Simulation summary

formula  system  functional  mean length of the O atom's bonds to the host (in the top atomic layer) [Å]  mean length of the O atom's bonds to the host (in the second atomic layer) [Å]  mean length of the O atom's bonds to the host (in the third atomic layer) [Å]  mean length of the O atom's bonds to the host (in the fourth atomic layer) [Å]  mean length of the O atom's bonds to the host (in the sixth atomic layer) [Å]
clean InAs(110) surface  neutral O atom on As's site, 1.57 nm² surface cell  r2SCAN+rVV10  2.16  2.29  2.30  2.30  2.30